{"formula": "pristine (-111) facet of m-HfO2", "case": "S atom (bonded to 6 F) of intact adsorbed SF6, adsorbate coverage of 0.76 per nm²", "xc": "r²SCAN+rVV10", "shortest S–F bond length [Å]": 1.56, "longest S–F bond length [Å]": 1.60, "height h above the top non-H atom of the adsorbate-free slab [Å]": 2.5}
{"formula": "uncovered (111) face of iridium", "case": "S atom (bonded to 4 F, and to Ir of the surface) of intact adsorbed SF4, adsorbate coverage of 0.98 per nm²", "xc": "r²SCAN+rVV10", "remark": "at best metastable, as a reacted form is lower", "shortest S–F bond length [Å]": 1.57, "longest S–F bond length [Å]": 1.67, "length of the S-Ir bond to the substrate [Å]": 2.18, "height h above the top non-H atom of the adsorbate-free slab [Å]": 2.4}